[DFT (PBE)] barium strontium zirconium oxide (BaSr3Zr4O12) (Pm): energy of mixing from SrZrO3 and BaZrO3 in the Pnma structure = 7.515 meV/atom